DFT results

| formula | symmetry | system | method | remark | anisotropic ¹⁸³W hyperfine coupling constant b (A∥ = a + 2b) [MHz] |
|---|---|---|---|---|---|
| monoclinic HfO<sub>2</sub> | - | W atom occupying a Hf lattice site next to a Sn atom occupying a Hf lattice site (W<sub>Hf</sub>–Sn<sub>Hf</sub>), charge -2, spin 1, about C1 symmetry, nucleus: W with 7 O at 1.97 to 2.21 Å, part of the defect and with the most spin | HSE06 | transition-metal guests' couplings missed their lab check; the orbital term is left out, and may be large; the isotropic part lacks core polarization; in a test radical the isotropic part was over 25% off the all-electron value | -9.84 |
| diamond-cubic Ge | Fd-3m | W on Ge's site, at the measured lattice, charge -1, spin 1/2, about D2d symmetry, nucleus: W with 4 Ge at 2.44 to 2.45 Å, part of the defect and with the most spin | DD-PBE0 on HSE06 geometries | transition-metal guests' couplings missed their lab check; the orbital term is left out, and may be large; the isotropic part lacks core polarization | 18.1 |
| HfZrO4 | Pc | W on Hf's site next to a vacancy of Hf, polar orthorhombic phase, Hf and Zr in alternate (001) planes, charge -3, spin 1/2, about C1 symmetry, nucleus: W with 7 O at 1.82 to 2.32 Å, part of the defect and with the most spin | HSE06 | transition-metal guests' couplings missed their lab check; the orbital term is left out, and may be large; the isotropic part lacks core polarization; in a test radical the isotropic part was over 25% off the all-electron value | 32.9 |